Computed values

TiTaAgCu2 [I4mm] | LAK | volume 15.9 A^3/atom